| compound | space group | case | theory | remark | result |
|---|---|---|---|---|---|
| a-Al2O3 functionalized with OH at 7.2 groups/nm² | - | C atom (in C16H41HfN4; bonded to 3 H and C; one of 8 alike) of reacted Hf(NEt2)4 (turned into C16H41HfN4 (with H from the slab, on O)), coverage 0.45 per nm² | r2SCAN on r2SCAN+rVV10 geometries | one small patch, and a learned potential made the glass; the surface is metastable, as it has a lower form; other products may be lower | Bader charge of C (ground state) -0.02 e; Bader charge of C (with the core hole, counting its charge) -1.09 e; adsorbate's gain of Bader electrons with the core hole (which overstates the charge transfer) 0.08; range of the initial-state C 1s shifts over the like atoms (highest less lowest) 0.48 eV |
| gold (Au) | No. 225 | substitutional Os dopant (OsAu) | optB86b-vdW on r2SCAN geometries | not checked against measurements; a moment differs between the k-meshes | solution energy (against bulk Os) 2.35 eV |
| a-InGaZnO4 functionalized with OH at 6.9 groups/nm² | - | adsorbed product of the step O-H* + O-SiH(NMe2)2* → (O)2SiH(NMe2)* + HNMe2 (earlier: SiH(NMe2)3 binds at O-H and loses NMe2 as HNMe2), coverage 0.86 per nm² | r2SCAN on r2SCAN+rVV10 geometries | one small patch, and a learned potential made the glass; the surface is metastable, as it has a lower form; the product may have lower forms | shift of the vacuum level by the adsorbate (relative to the adsorbate-free surface) 0.11 eV |
| Ge(001) surface with a 2×1 surface unit cell and Cl termination | - | reaction PH3(g) + Cl* → PH2* + HCl(g) (exchange with a surface group; the two bonds swap partners) at a surface Ge atom, 2.56 nm² cell | ωB97M-V//r2SCAN+rVV10 | not checked against measurements | adsorption energy before reaction (negative if bound) -0.19 eV; reaction energy (from the separated reactants to the separated products) 0.09 eV; reaction energy (from the separated reactants to the adsorbed products, before desorption) -0.03 eV; desorption energy of the gaseous product 0.12 eV |
| Si,Ti-codoped polar orthorhombic HfO2 (Pca2₁) with 6.25% Si and 6.25% Ti on the cation sites | - | stress-free, one quasi-random Hf28Si2Ti2O64 cell, uniform polarization reversal with oxygen crossing the cation planes, through Pbcm | PBEsol | not checked against measurements; the polar phase is strongly distorted | switching barrier 164.0 meV per formula unit; energy of the reversed state relative to the start, with the dopants left in place 2.5 meV per formula unit; spontaneous polarization (half the charge switched along c) 88.5 μC/cm² |
| Mn interstitial inside the layer of free-standing monolayer 2H-MoSe2 | - | - | r2SCAN+rVV10 + SOC | the same atoms are lower as another defect; such values missed their lab check | transition level above valence band (+1/0) 0.38 eV; transition level below conduction band (+1/0) 1.08 eV; transition level relative to the vacuum level (+1/0) -5.10 eV; transition level above valence band (0/-1) 1.51 eV; transition level below conduction band (0/-1) -0.05 eV; transition level relative to the vacuum level (0/-1) -3.97 eV |
| 4H-SiC(0001), with one H on each top Si atom | - | etch step (*C)3Si• + FNO(g) → (*C)3SiF + NO(g) (the dangling bond taking F from FNO), 0.98 nm² cell | HSE06-D3(BJ)//r2SCAN+rVV10 with a CCSD(T) cluster correction | this method missed its lab check on barriers; no saddle was found; on the hexagonally stacked one of this polytype's two terraces; semilocal DFT tends to lower or remove radicals' barriers | overall barrier (largest rise from any state to a later one, desorption included) 0.11 eV |
| fragmentation of adsorbed CH3NCH into CH3N and CH adspecies on Al-terminated NiAl(100) | - | - | RPBE//rev-vdW-DF2 | not checked against measurements | reaction energy (each species adsorbed separately) -0.12 eV |